First-principles data

Crystal	Case	Method	Remark	Result
Ba-substituted perovskite SrZrO3 (4 Ba on Sr sites per 8 formula units)	disorder represented by one SQS, zero external stress, Pmm2 space group, a ≤ b ≤ c in pseudocubic notation	r2SCAN+rVV10	not checked against measurements	unit cell parameter a 4.140 Å; unit-cell edge length b 4.144 Å; lattice parameter c 4.165 Å; cell volume divided by the number of formula units 71.45 Å³; average bond angle at the anions bridging octahedra 163.3 °
gas-phase reaction BiCl2(SMe) → BiCl2 + SMe	-	a collision-limit estimate on ωB97M(2)//PBE0-D3(BJ)	not checked against measurements	upper bound on log10(k∞/s⁻¹) at 200 °C -5.5; upper bound on log10(k∞/s⁻¹) at 300 °C -1.3; upper bound on log10(k∞/s⁻¹) at 400 °C 1.6
near-interface Si dangling-bond defect (two Ge neighbors, one Si neighbor) in HfO2/SiO2/strained Si0.75Ge0.25(001) (lattice-matched in plane to Si)	0.6 Å into the Si0.75Ge0.25 from interface 4, the lower (001) face of Si0.75Ge0.25 against SiO2, Fermi level at the VBM of Si0.75Ge0.25, against H2 molecules	DFT (r2SCAN)	one site in one model; not checked against measurements	E_f from the H-passivated site, q = 0 1.01 eV; E_f from the H-passivated site, q = -1 1.29 eV
β-Si3N4(0001) slab terminated by 6.0 NH2 and 6.0 NH per square nanometer of surface	surface N atom (bonded to 2 Si, and to Al of the adsorbate; 1.4 Å below the adsorbate-free surface's top heavy atom) beside the adsorbed product of the step N-AlEt2* + NH3 → N-AlEt(NH2)* + C2H6 (earlier: AlEt3 monomer binds at N-H and loses Et as C2H6), surface concentration Γ = 0.67 nm⁻²	r2SCAN ΔSCF on r2SCAN+rVV10 geometries	its lab check passed, but had no case like this; the product may have lower forms	binding energy Eb of the nitrogen 1s level with respect to the vacuum level of the surface without adsorbates (calibrated to one measured line) 399.93 eV; ΔBE(N 1s) vs. the substrate peak -0.49 eV; initial-state N 1s chemical shift referenced to the substrate signal -0.55 eV; N 1s XPS shift due to final-state effects, measured from the substrate's own peak 0.06 eV